Computed values

## lithium niobite (LiNbO2), (10-10)-plane biaxial strain: -2%
r²SCAN results
energy difference ΔE with respect to the unstrained lattice: 9.251 meV per atom
⟨σ_∥⟩ (tension positive): -8.098 GPa

## Ti4RuPd (P4/mmm), (001)-plane biaxial strain: -1%
MS-PBEl results
energy difference ΔE with respect to the unstrained lattice: 3.419 meV per atom
⟨σ_∥⟩ (tension positive): -2.731 GPa